Simulation summary

We ran r²SCAN on ordered Hf$_{1.5}$Ti$_{1.5}$Ni$_{2}$Zn (I4mm) (I4mm atomic arrangement with 78% mixed pairs) and found that its formation energy is -0.3 eV atom⁻¹.
We ran PET-MAD-S 1.6 (machine-learned potential) on Li2HgSnS2Se2 (Fmm2) and found that its formation energy is -0.8 eV atom⁻¹.
We ran vdW-DF3-opt1 on SnGeS$_{3}$ (P-31m) (remark: doubtful: it includes the strain energy of another functional's geometry) and found that its formation energy is -0.4 eV atom⁻¹.
When CsPdBr3 (P63/mmc) is calculated with WC (remark: doubtful: it includes the strain energy of another functional's geometry), the formation energy is -1.1 eV atom⁻¹.
We ran SCAN+rVV10 on beta-quartz silicon(IV) oxide and found that its formation energy is -3.1 eV atom⁻¹. When SiO2 (phase not stated) is measured, the formation enthalpy is -909 kJ/mol (from combustion enthalpy of the element).
When Cu$_{2}$HPSe$_{4}$ (P1) is calculated with SevenNet-0 (machine-learned potential), the formation energy is -0.1 eV atom⁻¹.
When PtPdZnGa (P4mm) is calculated with r2SCAN+SOC, the formation energy is -0.6 eV atom⁻¹.
When ordered Pd$_{2}$CuIn$_{0.5}$Ga$_{0.5}$ (I4/mmm) is calculated with rev-vdW-DF2, the formation energy is -0.4 eV atom⁻¹.
When lithium aluminum disulfide (LiAlS$_{2}$) (I-42d) is calculated with GGA-PBEsol, the formation energy is -1.3 eV atom⁻¹.
When YTaN$_{2}$ (P3m1) (P3m1 atomic arrangement with 12% mixed pairs) is calculated with GGA-PBEsol, the formation energy is -1.4 eV atom⁻¹.
We ran GGA-PBEsol on Au$_{2}$InSn (Cm) and found that its formation energy is -0.1 eV atom⁻¹.
We ran PET-MAD-S 1.6 (machine-learned potential) on InBPSb (P-4m2) and found that its formation energy is 0.2 eV atom⁻¹.
When Zr$_{2}$MnS$_{4}$ (Fd-3m) (magnetic ordering: ferromagnetic) is calculated with LDA (remark: doubtful: it includes the strain energy of another functional's geometry), the formation energy is -1.4 eV atom⁻¹.
We ran SCAN+rVV10 on TlNiInF$_{6}$ (P312) and found that its formation energy is -2.4 eV atom⁻¹.
We ran HSE on Mg$_{3}$Pb$_{3}$Se$_{5}$Te (P3m1) and found that its formation energy is -0.8 eV atom⁻¹.
When Ba$_{3}$P$_{2}$O$_{2}$S$_{6}$ (P-3m1) is calculated with r²SCAN, the formation energy is -1.9 eV atom⁻¹.